Within r2SCAN+U+rVV10, orthorhombic CuO4 (space group Pnnm, #58) is found to have an enthalpy of formation of -0.14 eV/atom.
rhombohedral CN3Th4 (space group R-3m, #166) was studied in r²SCAN, where its enthalpy of formation equals -1.41 eV/atom.